## the asymmetric 45.0° grain boundary (4 -4 1)/(-1 -14 10) (Σ99) in fcc Ir
DFT-r2SCAN results
excess volume per area, ΔV/A: 0.38 Å
min. Ir-Ir interatomic distance, d_min: 2.47 Å